DFT results

freestanding ZrO2 membrane with (011) faces and 8 cation layers, derived from the polar oIII polymorph (Pca2_1), peroxide-type oxygen adsorption on both sides, 3 O per side per 38 Å² cell, polar c-axis | r2SCAN+rVV10 (remark: not checked against measurements) | effective coordination number in cation layer 1 (counted from the polarization's positive face) 7.4 | effective coordination number in cation layer 2 (counted from the polarization's positive face) 6.8 | effective coordination number in cation layer 3 (counted from the polarization's positive face) 6.2 | effective coordination number in cation layer 4 (counted from the polarization's positive face) 6.4 | effective coordination number in cation layer 5 (counted from the polarization's positive face) 6.3 | effective coordination number in cation layer 6 (counted from the polarization's positive face) 6.3